[r²SCAN-D4//ωB97X-D3(BJ)] gas-phase DI channel e⁻ + GeH(OH) → 2e⁻ + Ge(OH)⁺ + H (remark: not checked against measurements): thermochemical threshold at 0 K = 9.77 eV
[PBE0-D3(BJ)//ωB97X-D3(BJ)] gas-phase dissociative ionization e⁻ + SiCpF3 → SiCpF2 + F⁺ + 2 e⁻ (remark: not checked against measurements): thermochemical threshold at 0 K = 24.12 eV
[PBE0-D3(BJ)//ωB97X-D3(BJ)] gas-phase dissociative electron attachment e⁻ + Ga(SiMe3)Cl2 → Ga(SiMe3)Cl + Cl⁻ (remark: not checked against measurements): thermochemical threshold at 0 K = 0.75 eV
[CCSD(T)//ωB97X-D3(BJ)] gas-phase ion-pair formation e⁻ + SnMe2(OMe) → SnMe2⁺ + OCH3⁻ + e⁻ (remark: not checked against measurements): thermochemical threshold at 0 K = 8.52 eV
[r²SCAN-D4//ωB97X-D3(BJ)] gas-phase ion-pair formation e⁻ + WOCl4(PMe3) → WOCl4⁻ + PMe3⁺ + e⁻ (remark: not checked against measurements): thermochemical threshold at 0 K = 5.18 eV
[PBE0-D3(BJ)//ωB97X-D3(BJ)] the gas-phase dissociative ionization e⁻ + Ge(SiH3)2 → Ge(SiH3) + SiH3⁺ + 2 e⁻ (remark: not checked against measurements): thermochemical threshold at 0 K = 10.69 eV
[ωB97M-V//ωB97X-D3(BJ)] SiH3⁻ formation from gaseous Ir(SiH3)(CO) by electron-induced ion-pair dissociation, leaving Ir(CO)⁺ (remark: not checked against measurements; unsure, as CCSD(T) disagrees; includes a large, rough spin-orbit shift): thermochemical threshold at 0 K = 9.68 eV
[B2GP-PLYP-D3(BJ)//ωB97X-D3(BJ)] the gas-phase dissociative electron attachment e⁻ + FSO3H → HOSFO⁻ (as loosely held pieces) + O, parent molecule: fluorosulfonic acid (remark: not checked against measurements): thermochemical threshold at 0 K = 1.97 eV
[CCSD(T)//ωB97X-D3(BJ)] process YCl2Br(g) + e⁻ → YCl2(g) + Br⁺(g) + 2e⁻ (remark: not checked against measurements): thermochemical threshold at 0 K = 16.31 eV
[r²SCAN-D4//ωB97X-D3(BJ)] gas-phase dissociative ionization e⁻ + GaMe(O2CH) → GaMe⁺ + O2CH + 2 e⁻ (remark: not checked against measurements): thermochemical threshold at 0 K = 10.85 eV
[ωB97M-V//ωB97X-D3(BJ)] the gas-phase dissociative ionization e⁻ + YH2(OH) → YH2 + OH⁺ + 2 e⁻ (remark: not checked against measurements): thermochemical threshold at 0 K = 18.64 eV
[ωB97M-V//ωB97X-D3(BJ)] gas-phase dissociative ionization e⁻ + MoCl3(NCMe)2 → MoCl3(NCMe) + MeCN⁺ + 2 e⁻, NCMe: acetonitrile (remark: not checked against measurements): thermochemical threshold at 0 K = 12.94 eV
[r²SCAN-D4//ωB97X-D3(BJ)] gas-phase DI channel e⁻ + RhBr(CO)2 → 2e⁻ + Rh(CO)2⁺ + Br (remark: not checked against measurements; a ground state's spin is unsure): thermochemical threshold at 0 K = 11.34 eV
[r²SCAN-D4//ωB97X-D3(BJ)] gas-phase dissociative ionization e⁻ + BH(NMe3) → B(NMe3) + H⁺ + 2 e⁻ (remark: not checked against measurements; a ground state's spin is unsure): thermochemical threshold at 0 K = 17.06 eV
[ωB97M-V//ωB97X-D3(BJ)] gas-phase dissociative ionization e⁻ + Pt(CO)2(SMe2) → Pt(CO)2 + Me2S⁺ + 2 e⁻ (remark: not checked against measurements): thermochemical threshold at 0 K = 9.30 eV
[B2GP-PLYP-D3(BJ)//ωB97X-D3(BJ)] gas-phase DEA channel RhCl(PF3) + e⁻ → RhCl + PF3⁻ (remark: not checked against measurements; a ground state's spin is unsure): thermochemical threshold at 0 K = 2.26 eV
[CCSD(T)//ωB97X-D3(BJ)] gas-phase dissociative electron attachment e⁻ + SiMe2(NEtMe) → SiMe2⁻ + NEtMe (remark: not checked against measurements): thermochemical threshold at 0 K = 2.45 eV
[CCSD(T)//ωB97X-D3(BJ)] process AuBr2(g) + e⁻ → AuBr(g) + Br⁺(g) + 2e⁻ (remark: not checked against measurements): thermochemical threshold at 0 K = 13.71 eV
[B2GP-PLYP-D3(BJ)//ωB97X-D3(BJ)] gas-phase dissociative ionization e⁻ + CoCl2(py) → CoCl(py) + Cl⁺ + 2 e⁻, py: pyridine (remark: not checked against measurements; spin-contaminated): thermochemical threshold at 0 K = 16.42 eV
[ωB97M-V//ωB97X-D3(BJ)] the gas-phase dissociative ionization e⁻ + SnCl(OEt) → SnCl + OEt⁺ (rearranged) + 2 e⁻ (remark: not checked against measurements): thermochemical threshold at 0 K = 9.66 eV
[r²SCAN-D4//ωB97X-D3(BJ)] the gas-phase dissociative electron attachment e⁻ + CrO2Me2 → Cr(O)Me2 + O⁻ (remark: not checked against measurements; the double hybrid and the other functionals disagree): thermochemical threshold at 0 K = 4.19 eV
[B2GP-PLYP-D3(BJ)//ωB97X-D3(BJ)] gas-phase dissociative ionization e⁻ + GeCl2(NMe2) → GeCl(NMe2)⁺ + Cl + 2 e⁻ (remark: not checked against measurements): thermochemical threshold at 0 K = 10.35 eV
[CCSD(T)//ωB97X-D3(BJ)] gas-phase dissociative ionization e⁻ + HfCl3(NHMe) → HfCl2(NHMe) + Cl⁺ + 2 e⁻ (remark: not checked against measurements): thermochemical threshold at 0 K = 18.17 eV
[B2GP-PLYP-D3(BJ)//ωB97X-D3(BJ)] the gas-phase dissociative electron attachment e⁻ + SiHClBr → SiHBr + Cl⁻ (remark: not checked against measurements): thermochemical threshold at 0 K = -0.16 eV
[PBE0-D3(BJ)//ωB97X-D3(BJ)] process PFCl2(g) + e⁻ → PFCl(g) + Cl⁺(g) + 2e⁻ (remark: not checked against measurements): thermochemical threshold at 0 K = 16.41 eV
[PBE0-D3(BJ)//ωB97X-D3(BJ)] the gas-phase dissociative ionization e⁻ + ClO2 → ClO + O⁺ + 2 e⁻ (remark: not checked against measurements): thermochemical threshold at 0 K = 16.40 eV
[PBE0-D3(BJ)//ωB97X-D3(BJ)] dissociative electron attachment to gas-phase SiH2ClBr yielding SiH2Cl⁻ + Br (remark: not checked against measurements): thermochemical threshold at 0 K = 2.16 eV
[ωB97M-V//ωB97X-D3(BJ)] gas-phase dissociative ionization e⁻ + AlMe(SiH3) → AlMe + SiH3⁺ + 2 e⁻ (remark: not checked against measurements): thermochemical threshold at 0 K = 9.29 eV
[r²SCAN-D4//ωB97X-D3(BJ)] gas-phase dissociative ionization e⁻ + SiEtF → SiEt⁺ + F + 2 e⁻ (remark: not checked against measurements): thermochemical threshold at 0 K = 13.05 eV
[ωB97M-V//ωB97X-D3(BJ)] gas-phase ion-pair formation e⁻ + SnCl2(py) → SnCl2⁻ + pyridine⁺ + e⁻, py: pyridine (remark: not checked against measurements): thermochemical threshold at 0 K = 8.53 eV
[ωB97M-V//ωB97X-D3(BJ)] gas-phase dissociative ionization e⁻ + GaH2Et → GaH2⁺ + C2H5 + 2 e⁻ (remark: not checked against measurements): thermochemical threshold at 0 K = 9.95 eV
[r²SCAN-D4//ωB97X-D3(BJ)] gas-phase dissociative electron attachment e⁻ + ZnEt(NMe2) → ZnEt + NMe2⁻ (remark: not checked against measurements): thermochemical threshold at 0 K = 2.28 eV